Computed values

OH-terminated amorphous SiO2 (4.1 OH nm⁻²), tricarbonyl(trimethylenemethane)ruthenium adsorbed on a full inhibitor layer of butyl(dimethylamino)dimethylsilane (bound by SiMe2(nBu)(NMe2) + H* → SiC6H15* + C2H7N; 2.1 per nm²), 1.45 nm² periodic slab, gas held at 10 Pa; transition-state theory on r2SCAN+rVV10 (remark: not checked against measurements; one patch of a glass that a learned potential made; the slab has a lower form; with estimated vibrations); log10 of the equilibrium fractional coverage by the intact molecule, ignoring reactions (250 °C) -10.4
Ru(0001) (clean surface), reaction [C5H14NSi]* + Ru(dmpd)2 → dmpd* + [C5H14NSi]Ru(dmpd)* (Ru(dmpd)2 = bis(2,4-dimethylpentadienyl)ruthenium) at a full inhibitor layer of (dimethylamino)trimethylsilane (bound by SiMe3(NMe2) → SiC5H14N* + ½ H2; 1.9 per nm²), 1.57 nm² supercell; rev-vdW-DF2//r2SCAN+rVV10 (remark: not checked against measurements; from a constrained structure, not a true saddle); transition-state energy (relative to the separated reactants) 3.45 eV; activation barrier (from the adsorbed state) 3.60 eV
Cr substitutional at the Hf site of freestanding single-layer 1T-HfSe2; HSE (remark: depends on the cell's size; a hybrid suits the metal reservoir poorly; not checked against measurements); formation energy when neutral (from bcc Cr and hcp Hf) 3.00 eV
O vacancy at the 180° domain wall on (100) in tetragonal BaTiO3, a, b lattice-matched to SrTiO3, defect charge +2 e, position (0.5, 0, 0.5) in fractions of the non-polar parent unit cell, 1 defect/65 Å² of domain wall; r2SCAN+rVV10 (remark: not checked against measurements; uncorrected for its images' field, which can attract the wall); binding energy to the wall (positive if they attract) 0.002 eV; size of its energy difference between the two domains 0.000 eV
polar Pca2₁ phase of HfO2 with 12.5 cat.% Sc and 12.5 cat.% Ta, stress-free, single Hf24Sc4Ta4O64 special quasirandom structure, lowest-barrier path found without constraints for polarization reversal in 32 formula units; HSE06 on r2SCAN+rVV10 geometries (remark: not checked against measurements); switching barrier 63.0 meV per formula unit
Ca adatom on the CrB-type CaSi(001) surface with mixed Ca/Si termination, surface reconstruction not considered; RPBE (remark: the same calculation in r2SCAN missed its lab check on pure metals' adatoms; this ideal face wouldn't be stable in equilibrium); migration barrier (along [100]) 0.76 eV; activation energy of diffusion, formation plus migration (along [100], stoichiometric crystal at 300 °C) 1.24 eV; migration barrier (across [100]) 0.85 eV; activation energy of diffusion, formation plus migration (across [100], stoichiometric crystal at 300 °C) 1.33 eV
H2S on a fluorinated monoclinic HfO2(001) slab with 7.6 F in bridging sites per nm², molecular adsorption, coverage 0.95 nm⁻²; r2SCAN+rVV10 (remark: one of several forms of this termination; the surface is metastable, as it has a lower form); net Bader charge on the adsorbate 0.10 e; vacuum level shift on adsorption -0.36 eV
orthorhombic antipolar Hf0.5Zr0.5O2 (space group No. 61, Pbca) containing gadolinium on 6.25% of its cation sites and charge-balancing oxygen vacancies on 1.56% of its O sites, film constrained in plane to the (111) net of the polar phase, biaxially strained by -1%, own lowest-energy orientation, alloy modeled by one Hf15Zr15Gd2O63 SQS; r²SCAN (remark: not checked against measurements); shortest edge of the pseudocubic cell 5.030 Å; middle edge of the pseudocubic cell 5.094 Å; longest edge of the pseudocubic cell 5.251 Å
the reaction COOH* → COH* + O* on Pt(111); optB88-vdW//rev-vdW-DF2 (remark: the same calculation in rev-vdW-DF2 missed its lab check); activation barrier from the adsorbed reactant 2.29 eV
HfO2 with the monoclinic P21/c structure and 12.5% cationic substitution by Ce, film constrained in plane to the (111) net of the polar phase, biaxially strained by 0%, own lowest-energy orientation, alloy modeled by one Hf28Ce4O64 SQS; r²SCAN (remark: not checked against measurements; the monoclinic phase is strongly distorted); shortest edge of the pseudocubic cell 5.102 Å; middle edge of the pseudocubic cell 5.217 Å; longest edge of the pseudocubic cell 5.436 Å
near-interface O vacancy with added NH, for a-SiO2 on a-InGaZnO4, distance from interface 2 into the amorphous InGaZnO4: 1.2 Å; HISS (remark: one site in one model; includes a wider rearrangement of the stack; a lower structure may be missing; the passivant doesn't stay bonded at the defect; not checked against measurements); binding energy (positive if bound) relative to a free NH radical (charge +2 before and after) 2.38 eV; binding energy (positive if bound) relative to a free NH radical (Fermi level at the VBM of amorphous InGaZnO4) 2.38 eV
the gas-phase dissociation GeN → Ge + N, parent molecule: germanium mononitride; PBE0-D3(BJ)//ωB97X-D3(BJ) (remark: not checked against measurements; an atom's spin-orbit lowering may be too small); bond dissociation energy at 0 K 3.43 eV